Relaxed structures from a DFT study of the reaction BH2* → BH* + H* (decomposition of an adsorbed fragment; the group's H moves to a surface C atom that is bonded to its site) at the two atoms of one dimer (C-BH2 and bare C) on otherwise H-covered diamond(001)-2×1

They can include metastable forms and reference structures, such as a clean host or a free molecule. Learned potentials proposed many of the starting structures, and made any amorphous part.

A slab (BC112H32, net moment 1 μB), relaxed in r2SCAN+rVV10 with the first 48 atoms held:
145
Lattice="10.0618 0 0 0 10.0618 0 0 0 20" pbc="T T F"
H 0 2.59 6
H 2.515 2.59 6
H 5.031 2.59 6
H 7.546 2.59 6
H 0 4.957 6
H 2.515 4.957 6
H 5.031 4.957 6
H 7.546 4.957 6
H 0 7.62 6
H 2.515 7.62 6
H 5.031 7.62 6
H 7.546 7.62 6
H 0 9.988 6
H 2.515 9.988 6
H 5.031 9.988 6
H 7.546 9.988 6
C 0 2.973 7.01
C 2.515 2.973 7.01
C 5.031 2.973 7.01
C 7.546 2.973 7.01
C 0 4.573 7.01
C 2.515 4.573 7.01
C 5.031 4.573 7.01
C 7.546 4.573 7.01
C 0 8.004 7.01
C 2.515 8.004 7.01
C 5.031 8.004 7.01
C 7.546 8.004 7.01
C 0 9.604 7.01
C 2.515 9.604 7.01
C 5.031 9.604 7.01
C 7.546 9.604 7.01
C 1.258 0 7.785
C 3.773 0 7.785
C 6.289 0 7.785
C 8.804 0 7.785
C 1.258 2.515 7.785
C 3.773 2.515 7.785
C 6.289 2.515 7.785
C 8.804 2.515 7.785
C 1.258 5.031 7.785
C 3.773 5.031 7.785
C 6.289 5.031 7.785
C 8.804 5.031 7.785
C 1.258 7.546 7.785
C 3.773 7.546 7.785
C 6.289 7.546 7.785
C 8.804 7.546 7.785
C 1.265 1.257 8.621
C 3.765 1.26 8.626
C 6.297 1.26 8.626
C 8.797 1.257 8.621
C 1.265 6.289 8.621
C 3.765 6.286 8.626
C 6.297 6.286 8.626
C 8.797 6.289 8.621
C 1.266 3.773 8.78
C 3.762 3.773 8.785
C 6.3 3.773 8.785
C 8.796 3.773 8.78
C 1.267 8.804 8.781
C 3.763 8.804 8.78
C 6.299 8.804 8.78
C 8.795 8.804 8.782
C 0 1.257 9.496
C 5.031 1.26 9.508
C 0 6.289 9.496
C 5.031 6.286 9.508
C 2.513 1.257 9.596
C 7.549 1.257 9.596
C 0 3.773 9.584
C 5.031 3.773 9.596
C 2.513 6.29 9.596
C 7.549 6.29 9.596
C 0 8.804 9.585
C 5.031 8.804 9.581
C 2.513 3.773 9.684
C 7.549 3.773 9.684
C 2.514 8.804 9.684
C 7.547 8.804 9.684
C 0 0.014 10.391
C 5.031 0.013 10.389
C 0 2.5 10.389
C 5.031 2.521 10.413
C 0 5.047 10.389
C 5.031 5.026 10.413
C 0 7.532 10.391
C 5.031 7.534 10.389
C 2.515 0.011 10.57
C 7.547 0.011 10.57
C 2.505 2.499 10.565
C 7.557 2.499 10.565
C 2.505 5.048 10.565
C 7.557 5.048 10.565
C 2.515 7.535 10.57
C 7.547 7.535 10.57
C 1.168 0.014 11.381
C 3.862 0.013 11.376
C 6.199 0.013 11.376
C 8.894 0.014 11.382
C 1.165 2.5 11.378
C 3.831 2.505 11.406
C 6.231 2.505 11.406
C 8.897 2.5 11.378
C 1.165 5.046 11.378
C 3.831 5.042 11.406
C 6.231 5.042 11.406
C 8.897 5.046 11.378
C 1.168 7.532 11.381
C 3.862 7.533 11.376
C 6.199 7.533 11.376
C 8.894 7.532 11.382
C 4.217 1.248 12.206
C 5.845 1.248 12.206
C 0.811 1.258 12.205
C 9.25 1.258 12.205
C 0.815 3.773 12.176
C 4.069 3.773 12.193
C 5.992 3.773 12.192
C 9.247 3.773 12.176
C 0.812 6.288 12.205
C 4.217 6.298 12.206
C 5.845 6.298 12.206
C 9.25 6.289 12.205
C 0.813 8.804 12.179
C 4.218 8.804 12.175
C 5.844 8.804 12.175
C 9.249 8.804 12.179
H 3.798 1.24 13.213
H 6.264 1.24 13.213
H 1.248 1.262 13.208
H 8.814 1.262 13.208
H 1.246 3.773 13.182
H 8.816 3.773 13.182
H 1.248 6.284 13.208
H 3.798 6.307 13.212
H 6.264 6.307 13.213
H 8.814 6.284 13.208
H 1.237 8.804 13.187
H 3.795 8.804 13.184
H 6.267 8.804 13.184
H 8.825 8.804 13.187
B 5.028 3.773 13.481
H 5.031 2.756 14.115
H 5.03 4.791 14.115
